Relaxed structures from a DFT study of the reaction CH3* + H* → CH4(g) (recombinative desorption) at two bonded surface atoms (Al-CH3 and Sb-H) on otherwise clean AlSb(110)

They can include metastable forms and reference structures, such as a clean host or a free molecule. Learned potentials proposed many of the starting structures, and made any amorphous part.

A slab (Al30CH16Sb30), relaxed in r2SCAN+rVV10 with the first 24 atoms held:
77
Lattice="13.0637 0 0 0 12.3166 0 0 0 25" pbc="T T F"
H 2.177 3.626 6
H 6.532 3.626 6
H 10.886 3.626 6
H 2.177 9.784 6
H 6.532 9.784 6
H 10.886 9.784 6
H 0 0.912 6.114
H 4.355 0.912 6.114
H 8.709 0.912 6.114
H 0 7.071 6.114
H 4.355 7.071 6.114
H 8.709 7.071 6.114
Al 0 0 7.404
Al 4.355 0 7.404
Al 8.709 0 7.404
Sb 2.177 4.619 7.404
Sb 6.532 4.619 7.404
Sb 10.886 4.619 7.404
Al 0 6.158 7.404
Al 4.355 6.158 7.404
Al 8.709 6.158 7.404
Sb 2.177 10.777 7.404
Sb 6.532 10.777 7.404
Sb 10.886 10.777 7.404
Al 2.18 2.992 9.53
Al 6.531 3.006 9.549
Al 10.885 3 9.549
Al 6.53 9.158 9.546
Al 10.882 9.158 9.544
Sb 0 1.459 9.611
Sb 4.358 1.46 9.609
Sb 8.706 1.468 9.601
Sb 0.003 7.63 9.601
Sb 4.358 7.615 9.618
Sb 8.708 7.619 9.609
Al 2.187 9.161 9.551
Sb 2.185 4.542 11.71
Al 13.057 6.072 11.741
Sb 10.875 10.681 11.75
Sb 6.534 4.522 11.756
Sb 10.881 4.526 11.756
Al 4.373 6.085 11.789
Al 8.702 6.079 11.768
Sb 2.184 10.665 11.772
Sb 6.542 10.671 11.758
Al 0.002 12.212 11.753
Al 4.363 12.216 11.753
Al 8.705 12.241 11.75
Sb 4.394 1.48 13.919
Sb 8.703 1.504 13.911
Sb 13.054 1.479 13.917
Al 2.195 2.965 13.863
Sb 13.058 7.681 13.886
Al 10.886 3.043 14.006
Al 6.541 3.087 14.032
Sb 4.369 7.573 13.987
Sb 8.695 7.628 13.951
Al 2.235 9.173 14.026
Al 6.499 9.178 14.007
Al 10.859 9.2 13.999
Al 8.656 5.586 15.634
Al 12.871 5.69 15.569
Al 0.002 11.753 15.574
Al 4.362 11.759 15.585
Al 8.711 11.783 15.571
Sb 2.224 4.655 15.948
Al 4.562 6.114 16.244
Sb 10.882 10.494 16.35
Sb 6.522 4.296 16.392
Sb 10.84 4.295 16.396
Sb 2.178 10.498 16.363
Sb 6.545 10.498 16.351
H 1.982 3.568 17.236
C 4.374 7.153 17.892
H 3.486 7.789 17.877
H 5.243 7.798 18.049
H 4.299 6.485 18.755
